Computed values

| Formula | Space group | Functional | Result |
|---|---|---|---|
| TlMnH₂Cl₈ | C2/m | r²SCAN+U+rVV10 | electric field gradient V_zz at H 1.34 ×10²¹ V/m²; η of the EFG at H 0.11; absolute value of eQV_zz/h at the hydrogen nucleus 0.093 MHz; maximum hydrogen nuclear quadrupole resonance (NQR) frequency 0.072 MHz |
| ScCo₃Ru₃P₄ | P6̄m2 | r2SCAN meta-GGA | electric field gradient V_zz at Sc -1.81 ×10²¹ V/m²; η of the EFG at Sc 0.03; absolute value of eQV_zz/h at the scandium nucleus 9.64 MHz; maximum scandium nuclear quadrupole resonance (NQR) frequency 2.07 MHz; electric field gradient V_zz at Co -2.18 ×10²¹ V/m²; η of the EFG at Co 0.59 |
| Zr₃PoCl₇ | P1 | r²SCAN+rVV10 | electric field gradient V_zz at Po 12.6 ×10²¹ V/m²; η of the EFG at Po 0.66 |
| TaVCr | Imma | r2SCAN meta-GGA | electric field gradient V_zz at Ta 3.28 ×10²¹ V/m²; η of the EFG at Ta 0.74; absolute value of eQV_zz/h at the tantalum nucleus 251 MHz; maximum tantalum nuclear quadrupole resonance (NQR) frequency 50.7 MHz; electric field gradient V_zz at V -0.61 ×10²¹ V/m²; η of the EFG at V 0.39 |